Computed values

Crystal; Space group; Method; Formation energy [eV/atom]
MnCo5Ge3; P6_3/mcm; r2SCAN meta-GGA; -0.02
Au4ZnAl; C2/c; r2SCAN meta-GGA; -0.20
PtIrI6Br; P312; r2SCAN+rVV10; -0.14
Ca5CrN5; C2/m; r2SCAN meta-GGA; -1.08
Li2UMoO6; P1; r2SCAN+U; -2.58
Ti4TaNb; P-1; r2SCAN meta-GGA; 0.08
KAmPo2; R-3m; r2SCAN+rVV10; -1.18
Ti4VAl3; Pmma; r2SCAN meta-GGA; -0.36
Ca4Ag5Zn2; P2/m; r2SCAN meta-GGA; -0.25
Ca2Pt4Ga3; Cmce; r2SCAN meta-GGA; -0.97
La2NiCuCd4; Amm2; r2SCAN meta-GGA; -0.34
PdPt6Sn; P4/mmm; r2SCAN meta-GGA; -0.19
La3NiRh; C2/m; r2SCAN meta-GGA; -0.42
YAgAuAl; F-43m; r2SCAN meta-GGA; -0.56
C12H11NO4; P-1; r2SCAN+rVV10; -0.25
Hf4ZrTi3; Pmm2; r2SCAN meta-GGA; 0.03
LaAu4In; F-43m; r2SCAN meta-GGA; -0.52
Fe6O5F7; C2; r2SCAN+U; -2.15
LaRh2Ge; Cmcm; r2SCAN meta-GGA; -0.93
CeSbS; P4/nmm; r2SCAN+rVV10; -1.74
Cs2KTl3F6; C2/m; r2SCAN meta-GGA; -2.35
Ca3Ni4In2; C2/m; r2SCAN meta-GGA; -0.24
Na3Ni2RuO6; C2/m; r2SCAN+U; -1.55
Sc3O; P6322; r2SCAN meta-GGA; -1.57
SrNiAs; P6_3/mmc; r2SCAN meta-GGA; -0.88
Fe6IrPt; P4/mmm; r2SCAN meta-GGA; -0.17
K3Cu2MgCl9; P-3m1; r2SCAN meta-GGA; -1.60
InPa2Se6; C2/m; r2SCAN+rVV10; -1.31
AgNiF3; Pnma; r2SCAN+U; -1.87
Ti4CrMn5; P4/mmm; r2SCAN meta-GGA; -0.10
NaZr2F8; C2/m; r2SCAN meta-GGA; -3.75
Sc4Pd2AgAu; R-3m; r2SCAN meta-GGA; -0.73